Compound	Case	Functional	Remark	Shortest interfacial In-Ir bond, adsorbate In to substrate Ir [Å]	Shortest interfacial Cl-Ir bond, adsorbate Cl to substrate Ir [Å]	Largest Δr(In–Cl) upon adsorption [Å]
InCl3/(2×2)-O/Ir(111) with a quarter monolayer of fcc-site O	not dissociated, surface concentration 0.98E14 cm-2	r2SCAN+rVV10	partly dissociated, with a bond stretched by over 18%	2.66	2.38	0.487